DFT results

At the r²SCAN level, a LuFe₄Si₂(0 1 0) slab [Pnnm] shows a surface energy of 2.2 J/m². At the r²SCAN+U level, the (11-20) surface of ZnMn4O5 [P63mc] shows a surface energy of 1.1 J/m². According to r²SCAN, a LuMoO₄F(0 0 1) slab [P2₁/c] has a surface energy of 0.6 J/m². At the r²SCAN level, a Fe₃₂AsSe₈S₂₃(0 0 1) slab [Cmm2] shows a surface energy of 0.0 J/m². At the r²SCAN+rVV10 level, a SnGeS₃(2 1 0) slab [P2₁/c] shows a surface energy of 0.2 J/m². At the r²SCAN level, a ZnTiN₂(01-11) slab [P3m1] (remark: may be polar) shows a surface energy of 1.5 J/m². At the r²SCAN+rVV10 level, a Zr₂N₂Te(10-10) slab [P6₃/mmc] shows a surface energy of 1.1 J/m². At the r²SCAN+rVV10 level, the (001) surface of Cr2Se2S [Pna21] shows a surface energy of 0.7 J/m². According to r²SCAN, the (100) surface of Cs4AuInSn3 [P1] (remark: may be polar) has a surface energy of 0.2 J/m². According to r²SCAN, a MgB₂C₂(1 1 2) slab [Cmce] has a surface energy of 1.9 J/m². According to r²SCAN, the (201) surface of VB4 [Pnnm] has a surface energy of 2.8 J/m². According to r²SCAN, the (101) surface of TlAlTe2 [I-42d] has a surface energy of 0.2 J/m².